Relaxed structures from a DFT study of interstitial O at the Si core of the Frank partial of vacancy type in SiC (P63mc)

They can include metastable forms and reference structures, such as a clean host or a free molecule. Learned potentials proposed many of the starting structures, and made any amorphous part.

The defect in the perfect supercell (C384OSi384, charge +2, net moment 1 μB), relaxed in r2SCAN:
769
Lattice="15.992 -20.1532 0 15.992 20.1532 0 0 0 12.3107" pbc="T T T"
Si 17.78 -17.635 -0.001
C 17.769 -15.744 0
C 15.991 -13.237 0.001
C 21.324 -13.228 -0.001
Si 14.215 -12.601 -0.001
Si 19.547 -12.598 -0.001
C 8.887 -10.7 -0.001
C 14.217 -10.707 -0.001
C 19.548 -10.704 -0.001
Si 10.664 -10.077 -0.001
Si 15.994 -10.081 -0.001
Si 21.325 -10.078 -0.001
C 10.665 -8.19 -0.001
C 15.995 -8.193 -0.001
C 21.326 -8.189 -0.001
Si 12.443 -7.56 -0.001
Si 17.771 -7.56 -0.001
Si 23.101 -7.557 -0.001
C 12.443 -5.666 -0.001
C 17.771 -5.666 -0.001
C 23.103 -5.659 0
Si 15.993 -5.042 -0.001
Si 21.322 -5.039 -0.001
C 10.667 -3.153 -0.001
C 15.992 -3.153 -0.001
C 26.675 -3.14 0.013
Si 14.215 -2.521 -0.001
Si 24.871 -2.504 0.003
C 8.889 -0.626 -0.001
C 14.212 -0.627 -0.001
Si 10.664 -0.002 -0.001
Si 15.986 -0.002 -0.001
C 10.662 1.886 -0.001
C 15.987 1.886 -0.001
Si 12.438 2.518 -0.001
Si 17.762 2.519 -0.001
C 7.109 4.413 -0.001
C 12.437 4.412 -0.001
C 17.765 4.413 -0.001
C 28.424 4.399 0.003
Si 10.661 5.036 -0.001
Si 15.988 5.036 -0.001
C 10.662 6.925 -0.001
Si 8.885 7.556 -0.001
C 8.886 9.451 -0.001
Si 10.663 10.071 -0.001
C 10.665 11.961 -0.001
C 12.45 14.474 -0.001
Si 15.11 -17.652 1.538
C 15.092 -15.761 1.538
Si 13.319 -15.121 1.538
Si 18.66 -15.117 1.538
C 13.325 -13.235 1.538
C 18.659 -13.23 1.538
Si 11.549 -12.596 1.538
Si 16.881 -12.601 1.538
C 11.552 -10.703 1.538
C 16.882 -10.707 1.538
C 22.213 -10.702 1.538
Si 7.998 -10.076 1.538
Si 13.329 -10.08 1.538
Si 18.659 -10.08 1.538
C 8.001 -8.189 1.538
C 13.33 -8.193 1.538
C 18.66 -8.192 1.538
C 23.991 -8.188 1.538
Si 9.778 -7.558 1.538
Si 15.107 -7.561 1.538
Si 20.436 -7.559 1.538
Si 25.767 -7.565 1.538
C 9.78 -5.665 1.538
C 15.107 -5.667 1.538
C 20.436 -5.663 1.538
C 25.769 -5.664 1.538
Si 8.004 -5.041 1.538
Si 13.33 -5.041 1.538
Si 18.657 -5.041 1.538
Si 23.989 -5.035 1.538
C 2.688 -3.16 1.538
C 8.005 -3.153 1.538
C 13.329 -3.153 1.538
C 18.656 -3.152 1.538
C 23.99 -3.139 1.538
Si 27.661 -2.778 1.538
Si 6.23 -2.522 1.538
Si 11.553 -2.521 1.538
Si 16.878 -2.521 1.538
Si 22.202 -2.515 1.538
O 28.186 -1.126 1.538
C 0.917 -0.635 1.538
C 6.228 -0.627 1.538
C 11.55 -0.627 1.538
C 16.873 -0.627 1.538
C 22.18 -0.621 1.538
C 27.062 -0.312 1.538
Si 2.692 -0.006 1.538
Si 8.003 -0.002 1.538
Si 13.326 -0.002 1.538
Si 18.645 -0.001 1.538
Si 23.937 0.015 1.538
Si 29.586 -0.038 1.538
C 29.282 1.811 1.538
C 2.673 1.883 1.538
C 7.999 1.887 1.538
C 13.324 1.886 1.538
C 18.649 1.887 1.538
C 23.966 1.9 1.538
Si 4.45 2.518 1.538
Si 9.775 2.518 1.538
Si 15.1 2.518 1.538
Si 20.422 2.522 1.538
Si 25.729 2.555 1.538
C 4.444 4.412 1.538
C 9.774 4.413 1.538
C 15.101 4.412 1.538
C 20.429 4.415 1.538
C 25.751 4.434 1.538
Si 7.997 5.037 1.538
Si 13.325 5.035 1.538
Si 18.651 5.037 1.538
Si 23.974 5.051 1.538
C 7.997 6.925 1.538
C 13.326 6.924 1.538
C 18.656 6.925 1.538
C 23.983 6.934 1.538
Si 6.22 7.556 1.538
Si 11.55 7.554 1.538
Si 16.879 7.553 1.538
Si 22.206 7.562 1.538
C 11.552 9.449 1.538
C 16.883 9.446 1.538
C 22.212 9.454 1.538
Si 7.997 10.074 1.538
Si 13.331 10.067 1.538
Si 18.661 10.071 1.538
C 13.336 11.956 1.538
C 18.666 11.958 1.538
Si 15.127 12.563 1.538
Si 20.443 12.592 1.538
C 15.15 14.444 1.538
C 20.448 14.485 1.538
Si 13.385 15.027 1.538
Si 18.675 15.104 1.538
C 13.433 16.886 1.538
Si 16.911 17.619 1.538
C 15.999 -18.276 3.078
Si 17.78 -17.635 3.076
C 17.769 -15.744 3.076
Si 15.991 -15.124 3.077
C 10.661 -13.225 3.078
C 15.991 -13.237 3.075
C 21.324 -13.228 3.077
Si 14.215 -12.601 3.076
Si 19.547 -12.598 3.077
C 8.887 -10.7 3.077
C 14.217 -10.707 3.076
C 19.548 -10.704 3.076
Si 10.664 -10.077 3.076
Si 15.994 -10.081 3.076
Si 21.325 -10.078 3.077
C 10.665 -8.19 3.076
C 15.995 -8.193 3.076
C 21.326 -8.189 3.076
Si 7.114 -7.558 3.077
Si 12.443 -7.56 3.076
Si 17.771 -7.56 3.077
Si 23.101 -7.557 3.076
C 7.117 -5.665 3.077
C 12.443 -5.666 3.076
C 17.771 -5.666 3.076
C 23.103 -5.659 3.076
Si 26.66 -5.061 3.08
Si 5.343 -5.043 3.077
Si 10.667 -5.041 3.076
Si 15.993 -5.042 3.076
Si 21.322 -5.039 3.077
C 5.344 -3.154 3.077
C 10.667 -3.153 3.076
C 15.992 -3.153 3.077
C 21.322 -3.149 3.077
C 26.676 -3.14 3.062
Si 3.572 -2.525 3.079
Si 8.891 -2.521 3.077
Si 14.215 -2.521 3.076
Si 19.54 -2.52 3.077
Si 24.872 -2.505 3.072
C 30.287 -0.654 3.107
C 3.569 -0.63 3.079
C 8.889 -0.626 3.077
C 14.212 -0.627 3.076
C 19.53 -0.625 3.078
C 24.781 -0.609 3.112
Si 0.066 -0.009 3.098
Si 5.344 -0.003 3.078
Si 10.664 -0.002 3.076
Si 15.986 -0.002 3.077
Si 21.298 0.003 3.081
C 5.336 1.886 3.077
C 10.662 1.886 3.077
C 15.987 1.886 3.077
C 21.309 1.891 3.079
C 26.601 1.963 3.113
Si 7.113 2.519 3.077
Si 12.438 2.518 3.077
Si 17.762 2.519 3.077
Si 23.08 2.531 3.083
Si 28.408 2.505 3.089
C 7.109 4.413 3.077
C 12.437 4.412 3.077
C 17.765 4.413 3.077
C 23.091 4.422 3.079
C 28.424 4.4 3.073
Si 5.333 5.037 3.077
Si 10.661 5.036 3.077
Si 15.988 5.036 3.077
Si 21.313 5.043 3.077
Si 26.644 5.044 3.08
C 10.662 6.925 3.077
C 15.991 6.923 3.077
C 21.319 6.929 3.077
Si 8.885 7.556 3.077
Si 14.215 7.553 3.077
Si 19.543 7.557 3.077
Si 24.874 7.562 3.077
C 14.218 9.447 3.078
C 19.548 9.45 3.077
C 8.886 9.451 3.077
Si 10.663 10.071 3.077
Si 15.998 10.065 3.08
Si 21.325 10.076 3.077
C 16.004 11.95 3.082
C 10.665 11.961 3.077
C 21.329 11.963 3.077
Si 12.445 12.578 3.08
Si 17.782 12.584 3.078
C 12.45 14.474 3.077
C 17.791 14.478 3.079
Si 16.02 15.09 3.079
C 16.032 16.981 3.081
Si 14.268 17.588 3.09
Si 26.488 0.111 3.205
Si 15.106 -17.639 4.617
C 15.101 -15.747 4.615
Si 13.324 -15.12 4.614
Si 18.659 -15.118 4.616
C 13.325 -13.233 4.614
C 18.658 -13.231 4.615
Si 11.55 -12.594 4.616
Si 16.881 -12.601 4.614
C 11.552 -10.702 4.615
C 16.882 -10.707 4.615
C 22.213 -10.701 4.615
Si 7.998 -10.075 4.615
Si 13.329 -10.079 4.615
Si 18.659 -10.08 4.615
C 8.001 -8.189 4.615
C 13.33 -8.192 4.615
C 18.66 -8.192 4.615
C 23.991 -8.187 4.615
Si 9.778 -7.558 4.615
Si 15.107 -7.561 4.615
Si 20.436 -7.559 4.615
Si 25.768 -7.561 4.616
C 9.78 -5.665 4.615
C 15.107 -5.667 4.615
C 20.436 -5.664 4.615
C 25.77 -5.66 4.616
Si 8.004 -5.041 4.616
Si 13.33 -5.041 4.615
Si 18.657 -5.041 4.615
Si 23.988 -5.037 4.615
C 2.686 -3.158 4.619
C 8.005 -3.153 4.616
C 13.329 -3.153 4.615
C 18.656 -3.152 4.616
C 29.329 -3.152 4.614
C 23.994 -3.147 4.612
Si 6.23 -2.521 4.616
Si 11.553 -2.521 4.615
Si 16.878 -2.521 4.615
Si 22.205 -2.517 4.617
Si 27.553 -2.513 4.611
C 0.921 -0.635 4.631
C 6.228 -0.627 4.617
C 11.55 -0.627 4.615
C 16.872 -0.627 4.616
C 22.172 -0.623 4.629
C 27.531 -0.611 4.594
Si 2.691 -0.004 4.623
Si 8.004 -0.002 4.616
Si 13.325 -0.002 4.615
Si 18.644 -0.001 4.617
Si 23.927 0.013 4.647
Si 29.325 -0.001 4.61
C 2.671 1.884 4.616
C 7.999 1.887 4.616
C 13.324 1.886 4.615
C 18.648 1.887 4.616
C 23.963 1.902 4.628
C 29.316 1.88 4.613
Si 4.449 2.518 4.616
Si 9.775 2.519 4.616
Si 15.099 2.518 4.615
Si 20.421 2.523 4.618
Si 25.729 2.568 4.647
C 4.444 4.412 4.615
C 9.774 4.413 4.616
C 15.101 4.412 4.615
C 20.427 4.416 4.616
C 25.749 4.444 4.629
Si 7.997 5.037 4.616
Si 13.325 5.036 4.615
Si 18.651 5.038 4.616
Si 23.972 5.055 4.62
C 7.997 6.926 4.616
C 13.326 6.924 4.616
C 18.655 6.925 4.616
C 23.982 6.937 4.616
Si 6.22 7.557 4.615
Si 11.55 7.555 4.616
Si 16.879 7.553 4.617
Si 22.206 7.564 4.616
C 16.884 9.446 4.618
C 11.552 9.45 4.616
C 22.212 9.455 4.616
Si 7.998 10.075 4.615
Si 13.33 10.069 4.617
Si 18.661 10.072 4.617
C 13.333 11.958 4.618
C 18.665 11.96 4.618
Si 15.111 12.586 4.616
Si 20.443 12.593 4.617
C 15.114 14.484 4.614
C 20.447 14.486 4.617
Si 13.337 15.103 4.617
Si 18.674 15.107 4.618
Si 16.908 17.622 4.623
C 26.659 -3.143 6.148
C 15.993 -18.271 6.154
Si 17.773 -17.637 6.154
C 17.769 -15.744 6.154
Si 15.993 -15.119 6.154
C 10.662 -13.219 6.157
C 15.992 -13.233 6.154
C 21.324 -13.228 6.154
Si 14.215 -12.599 6.154
Si 19.547 -12.598 6.154
C 8.887 -10.698 6.154
C 14.217 -10.706 6.154
C 19.548 -10.704 6.154
Si 10.664 -10.075 6.154
Si 15.994 -10.081 6.154
Si 21.324 -10.078 6.154
C 10.666 -8.189 6.154
C 15.995 -8.193 6.154
C 21.325 -8.189 6.154
Si 7.114 -7.558 6.154
Si 12.443 -7.559 6.154
Si 17.771 -7.561 6.154
Si 23.102 -7.557 6.154
C 7.117 -5.665 6.155
C 12.444 -5.666 6.154
C 17.771 -5.666 6.154
C 23.103 -5.661 6.154
Si 5.342 -5.042 6.155
Si 10.667 -5.041 6.154
Si 15.993 -5.042 6.154
Si 21.323 -5.04 6.155
Si 26.66 -5.037 6.155
C 5.343 -3.153 6.156
C 10.667 -3.153 6.154
C 15.992 -3.154 6.154
C 21.322 -3.151 6.155
Si 3.57 -2.523 6.157
Si 8.892 -2.521 6.154
Si 14.215 -2.521 6.154
Si 19.541 -2.52 6.155
Si 24.875 -2.515 6.154
C 3.569 -0.629 6.159
C 8.89 -0.626 6.154
C 14.211 -0.627 6.154
C 19.528 -0.626 6.159
C 24.866 -0.618 6.156
C 30.207 -0.628 6.151
Si 0.009 -0.005 6.156
Si 5.344 -0.002 6.157
Si 10.665 -0.002 6.154
Si 15.984 -0.002 6.154
Si 21.295 0.003 6.164
Si 26.642 0.01 6.161
C 5.335 1.886 6.155
C 10.662 1.887 6.154
C 15.985 1.886 6.154
C 21.305 1.892 6.159
C 26.642 1.897 6.156
Si 7.112 2.519 6.155
Si 12.438 2.518 6.154
Si 17.759 2.519 6.154
Si 23.076 2.532 6.162
Si 28.424 2.521 6.156
C 7.109 4.413 6.154
C 12.437 4.412 6.154
C 17.763 4.413 6.154
C 23.088 4.423 6.157
C 28.425 4.413 6.153
Si 5.333 5.037 6.154
Si 10.661 5.037 6.154
Si 15.987 5.036 6.154
Si 21.311 5.044 6.156
Si 26.648 5.052 6.16
C 10.662 6.926 6.154
C 15.99 6.924 6.155
C 21.319 6.93 6.155
Si 8.885 7.557 6.154
Si 14.214 7.554 6.155
Si 19.543 7.558 6.155
Si 24.875 7.564 6.155
C 14.217 9.449 6.155
C 8.886 9.453 6.154
C 19.548 9.451 6.155
Si 10.663 10.075 6.155
Si 15.995 10.071 6.155
Si 21.325 10.077 6.155
C 10.665 11.966 6.154
C 15.998 11.961 6.155
C 21.329 11.964 6.155
Si 12.443 12.592 6.155
Si 17.776 12.591 6.155
C 12.444 14.49 6.154
C 17.778 14.486 6.154
Si 16.003 15.108 6.155
C 16.002 16.998 6.154
Si 14.226 17.63 6.157
Si 15.104 -17.637 7.693
C 15.102 -15.744 7.693
Si 13.325 -15.116 7.693
Si 18.659 -15.118 7.693
C 13.326 -13.23 7.693
C 18.658 -13.231 7.693
Si 11.551 -12.589 7.693
Si 16.881 -12.6 7.693
C 11.553 -10.699 7.693
C 16.882 -10.706 7.693
C 22.213 -10.701 7.693
Si 7.999 -10.075 7.693
Si 13.33 -10.078 7.693
Si 18.659 -10.08 7.693
C 8.001 -8.188 7.693
C 13.331 -8.191 7.693
C 18.66 -8.192 7.693
C 23.991 -8.186 7.693
Si 9.779 -7.558 7.693
Si 15.107 -7.56 7.693
Si 20.436 -7.559 7.693
Si 25.768 -7.556 7.693
C 9.78 -5.665 7.693
C 15.107 -5.667 7.693
C 20.436 -5.665 7.693
C 25.77 -5.658 7.693
Si 8.005 -5.04 7.693
Si 13.33 -5.041 7.693
Si 18.657 -5.042 7.693
Si 23.99 -5.037 7.693
C 2.676 -3.154 7.693
C 8.006 -3.153 7.693
C 13.329 -3.153 7.693
C 18.656 -3.154 7.693
C 29.324 -3.151 7.693
C 23.99 -3.147 7.693
Si 6.232 -2.521 7.693
Si 11.553 -2.521 7.693
Si 16.877 -2.522 7.693
Si 22.208 -2.518 7.693
Si 27.547 -2.518 7.693
C 0.894 -0.63 7.693
C 6.231 -0.627 7.693
C 11.55 -0.627 7.693
C 16.869 -0.627 7.693
C 22.2 -0.622 7.693
C 27.54 -0.621 7.693
Si 2.676 -0.004 7.693
Si 8.005 -0.001 7.693
Si 13.325 -0.002 7.693
Si 18.639 -0.001 7.693
Si 23.974 0.007 7.693
Si 29.321 0 7.693
C 2.668 1.884 7.693
C 7.999 1.887 7.693
C 13.324 1.886 7.693
C 18.644 1.888 7.693
C 23.975 1.896 7.693
C 29.316 1.886 7.693
Si 4.447 2.517 7.693
Si 9.775 2.519 7.693
Si 15.099 2.518 7.693
Si 20.416 2.524 7.693
Si 25.752 2.529 7.693
C 4.443 4.411 7.693
C 9.774 4.413 7.693
C 15.1 4.412 7.693
C 20.424 4.417 7.693
C 25.758 4.421 7.693
Si 7.997 5.037 7.693
Si 13.324 5.036 7.693
Si 18.649 5.039 7.693
Si 23.979 5.047 7.693
C 7.997 6.926 7.693
C 13.326 6.925 7.693
C 18.654 6.926 7.693
C 23.986 6.932 7.693
Si 6.22 7.557 7.693
Si 11.55 7.556 7.693
Si 16.878 7.556 7.693
Si 22.208 7.561 7.693
C 16.883 9.45 7.693
C 11.551 9.452 7.693
C 22.213 9.454 7.693
Si 7.998 10.076 7.693
Si 13.329 10.073 7.693
Si 18.66 10.074 7.693
C 13.331 11.963 7.693
C 18.663 11.962 7.693
Si 15.109 12.591 7.693
Si 20.441 12.594 7.693
C 15.11 14.487 7.693
C 20.443 14.488 7.693
Si 13.335 15.111 7.693
Si 18.668 15.11 7.693
Si 16.892 17.629 7.693
C 15.993 -18.271 9.232
Si 17.773 -17.637 9.232
C 17.769 -15.744 9.232
Si 15.993 -15.119 9.232
C 10.662 -13.219 9.229
C 15.992 -13.233 9.232
C 21.324 -13.228 9.232
Si 14.215 -12.6 9.232
Si 19.547 -12.598 9.232
C 8.887 -10.698 9.232
C 14.217 -10.706 9.232
C 19.548 -10.704 9.232
Si 10.664 -10.075 9.232
Si 15.994 -10.081 9.232
Si 21.324 -10.078 9.232
C 10.666 -8.189 9.232
C 15.995 -8.193 9.232
C 21.325 -8.189 9.232
Si 7.114 -7.558 9.232
Si 12.443 -7.559 9.232
Si 17.771 -7.561 9.232
Si 23.102 -7.557 9.232
C 7.117 -5.665 9.231
C 12.444 -5.666 9.232
C 17.771 -5.666 9.232
C 23.103 -5.661 9.232
Si 5.342 -5.042 9.231
Si 10.667 -5.041 9.232
Si 15.993 -5.042 9.232
Si 21.322 -5.04 9.231
Si 26.66 -5.037 9.232
C 5.343 -3.153 9.23
C 10.667 -3.153 9.232
C 15.992 -3.154 9.232
C 21.322 -3.151 9.231
C 26.659 -3.143 9.238
Si 3.57 -2.523 9.229
Si 8.892 -2.521 9.232
Si 14.215 -2.521 9.232
Si 19.541 -2.52 9.231
Si 24.875 -2.515 9.232
C 3.569 -0.629 9.227
C 8.89 -0.626 9.232
C 14.211 -0.627 9.232
C 19.527 -0.626 9.227
C 24.866 -0.618 9.231
C 30.207 -0.628 9.236
Si 0.009 -0.005 9.23
Si 5.344 -0.002 9.229
Si 10.665 -0.002 9.232
Si 15.984 -0.002 9.232
Si 21.295 0.003 9.223
Si 26.642 0.009 9.225
C 5.335 1.886 9.231
C 10.662 1.887 9.232
C 15.985 1.886 9.232
C 21.305 1.892 9.228
C 26.642 1.897 9.23
Si 7.112 2.519 9.232
Si 12.438 2.518 9.232
Si 17.759 2.519 9.232
Si 23.076 2.532 9.225
Si 28.424 2.521 9.23
C 7.109 4.413 9.232
C 12.437 4.412 9.232
C 17.763 4.413 9.232
C 23.088 4.423 9.229
C 28.425 4.412 9.233
Si 5.333 5.037 9.232
Si 10.661 5.037 9.232
Si 15.987 5.036 9.232
Si 21.311 5.044 9.23
Si 26.648 5.052 9.226
C 10.662 6.926 9.232
C 15.99 6.924 9.232
C 21.319 6.93 9.232
Si 8.885 7.557 9.232
Si 14.214 7.554 9.232
Si 19.543 7.558 9.231
Si 24.875 7.564 9.231
C 14.217 9.449 9.231
C 8.886 9.453 9.232
C 19.548 9.451 9.231
Si 10.663 10.075 9.232
Si 15.995 10.072 9.231
Si 21.325 10.077 9.231
C 10.665 11.966 9.232
C 15.998 11.961 9.231
C 21.329 11.963 9.231
Si 12.443 12.592 9.231
Si 17.776 12.591 9.232
C 12.444 14.49 9.232
C 17.778 14.486 9.232
Si 16.003 15.108 9.231
C 16.002 16.998 9.232
Si 14.226 17.63 9.229
Si 23.926 0.013 10.739
Si 25.729 2.568 10.739
Si 15.105 -17.639 10.77
C 15.101 -15.748 10.771
Si 13.324 -15.121 10.772
Si 18.659 -15.118 10.77
C 13.325 -13.233 10.772
C 18.658 -13.231 10.771
Si 11.55 -12.594 10.77
Si 16.881 -12.601 10.771
C 11.552 -10.702 10.771
C 16.882 -10.707 10.771
C 22.213 -10.701 10.771
Si 7.998 -10.076 10.771
Si 13.329 -10.079 10.771
Si 18.659 -10.08 10.771
C 8.001 -8.189 10.771
C 13.331 -8.192 10.771
C 18.66 -8.192 10.771
C 23.991 -8.187 10.771
Si 9.778 -7.558 10.771
Si 15.107 -7.561 10.771
Si 20.436 -7.559 10.771
Si 25.768 -7.561 10.77
C 9.78 -5.665 10.771
C 15.107 -5.667 10.771
C 20.436 -5.664 10.771
C 25.77 -5.66 10.77
Si 8.004 -5.041 10.77
Si 13.33 -5.041 10.771
Si 18.657 -5.041 10.771
Si 23.988 -5.037 10.771
C 2.685 -3.158 10.768
C 8.005 -3.153 10.77
C 13.329 -3.153 10.771
C 18.656 -3.152 10.77
C 29.329 -3.152 10.772
C 23.994 -3.147 10.774
Si 6.23 -2.521 10.77
Si 11.553 -2.521 10.771
Si 16.878 -2.521 10.77
Si 22.205 -2.517 10.769
Si 27.553 -2.513 10.776
C 0.921 -0.635 10.755
C 6.228 -0.627 10.769
C 11.55 -0.627 10.771
C 16.872 -0.627 10.77
C 22.172 -0.622 10.757
C 27.531 -0.611 10.793
Si 2.691 -0.004 10.763
Si 8.004 -0.002 10.77
Si 13.325 -0.002 10.771
Si 18.644 -0.001 10.769
Si 29.325 -0.001 10.776
C 2.671 1.884 10.77
C 7.999 1.887 10.771
C 13.324 1.886 10.771
C 18.648 1.887 10.77
C 23.963 1.902 10.759
C 29.315 1.88 10.773
Si 4.449 2.518 10.77
Si 9.775 2.519 10.771
Si 15.099 2.518 10.771
Si 20.421 2.523 10.769
C 4.444 4.412 10.771
C 9.774 4.413 10.771
C 15.101 4.412 10.771
C 20.427 4.416 10.77
C 25.749 4.444 10.758
Si 7.997 5.037 10.771
Si 13.325 5.036 10.771
Si 18.651 5.038 10.771
Si 23.972 5.055 10.766
C 7.997 6.926 10.771
C 13.326 6.924 10.771
C 18.655 6.925 10.77
C 23.982 6.936 10.77
Si 6.22 7.557 10.771
Si 11.55 7.555 10.771
Si 16.879 7.553 10.77
Si 22.206 7.563 10.77
C 16.884 9.446 10.768
C 11.552 9.45 10.77
C 22.212 9.455 10.771
Si 7.998 10.075 10.771
Si 13.33 10.069 10.77
Si 18.661 10.072 10.769
C 13.333 11.958 10.768
C 18.666 11.959 10.768
Si 15.111 12.586 10.77
Si 20.443 12.592 10.77
C 15.114 14.484 10.772
C 20.447 14.486 10.769
Si 13.337 15.103 10.769
Si 18.674 15.107 10.768
Si 16.908 17.622 10.763
Si 26.486 0.11 12.182
C 15.999 -18.276 12.308
Si 15.991 -15.124 12.309
C 10.661 -13.225 12.308
Si 7.114 -7.558 12.309
C 7.117 -5.665 12.309
Si 26.66 -5.061 12.307
Si 5.343 -5.043 12.309
Si 10.667 -5.041 12.309
C 5.344 -3.154 12.309
C 21.322 -3.149 12.309
Si 3.572 -2.525 12.308
Si 8.891 -2.521 12.309
Si 19.54 -2.52 12.309
C 30.287 -0.654 12.279
C 3.569 -0.63 12.307
C 19.53 -0.625 12.308
C 24.779 -0.609 12.273
Si 0.066 -0.009 12.288
Si 5.344 -0.003 12.308
Si 21.298 0.003 12.305
C 5.336 1.886 12.309
C 21.309 1.891 12.308
C 26.601 1.962 12.274
Si 7.113 2.519 12.309
Si 23.079 2.531 12.304
Si 28.408 2.505 12.297
C 23.091 4.422 12.307
Si 5.333 5.037 12.309
Si 21.313 5.043 12.309
Si 26.644 5.044 12.306
C 15.991 6.923 12.309
C 21.319 6.929 12.309
Si 14.215 7.553 12.309
Si 19.543 7.557 12.309
Si 24.874 7.562 12.309
C 14.218 9.447 12.309
C 19.548 9.45 12.309
Si 15.998 10.065 12.307
Si 21.325 10.076 12.309
C 16.004 11.95 12.304
C 21.329 11.963 12.309
Si 12.445 12.578 12.306
Si 17.782 12.584 12.308
C 17.791 14.478 12.307
Si 16.02 15.091 12.307
C 16.032 16.981 12.305
Si 14.268 17.588 12.296
